DFT results

With HISS, we obtain for the (001) surface plane of molybdenum silicide MoSi2 [Pnma] (4.2 Å slab) a workfunction of 3.87 eV. Experimentally, MoSi2 (I4/mmm) has a work function of 4.5 eV (approximate mid-value of reported values).

With PBEsol, we obtain for the (110) surface of VPd2Cu [P4/mmm] (9.6 Å film) a workfunction of 4.71 eV.